Simulation summary

[r2SCAN] rhombohedral Zr₂GaC (R3̄m): interband ε_2 at 0.5 eV = 14, interband ε_2 at 0.75 eV = 22, interband ε_2 at 1 eV = 25, interband ε_2 at 1.25 eV = 23, interband ε_2 at 1.5 eV = 23, interband ε_2 at 2 eV = 18